## NbP2Se7 in F222
r2SCAN+rVV10 results
density: 4.40 g/cm³
energy above competing phases: 11 meV/atom
cohesive energy: 3.63 eV/atom

## GaTiAsO6 in Pnc2
r2SCAN+rVV10 results
volume: 9.6 Å³/atom

## Mo2Zr2Si in #129
r²SCAN results
volume: 17.7 Å³/atom

## SnAlN in #156
r2SCAN+rVV10 results
density: 5.61 g/cm³
energy above competing phases: 145 meV/atom
cohesive energy: 4.98 eV/atom
states at Fermi level: 0.11 per eV per atom

## MgZrSnO4 in P-1
r2SCAN+rVV10 results
computed least direct gap: 3.21 eV

## Al3FeO6 in #187
r2SCAN+rVV10 results
formation energy: -2.79 eV/atom

## KHf2V3O12 in R-3c
r2SCAN+rVV10 results
density: 4.12 g/cm³
energy above competing phases: -4 meV/atom
cohesive energy: 6.51 eV/atom

## YAlB2O6 in #148
r²SCAN results
formation energy: -3.16 eV/atom